Task: estimate the r2SCAN result for SnTh₃N (Pm-3m).
Answer: density 11.06 g/cm³, energy above competing phases 95 meV/atom, cohesive energy 6.07 eV/atom and states at Fermi level 0.99 per eV per atom